Formula	Space group	System	Theory	Calculated electronic band gap [eV]
ZnSnO2	P4mm	-	PBE+D3(BJ)	1.51
Ni3Rh4Fe7	Pm	on the lattice of Fe7Co4Ni3	DFT (PBE)	0.00
Co6LiB4	P-6m2	on the lattice of LiCo6P4	WC	0.00
Sc2HgS4	P-42m	-	r2SCAN meta-GGA	1.80
PtNbSi	F-43m	at 16 GPa	r2SCAN meta-GGA	0.00
Al4P3As	R3m	-	GW (G0W0@PBE)	2.10
ScBiO3	Pm-3m	-	PW91	0.84
YAlSe3	R-3c	-	r2SCAN meta-GGA	1.09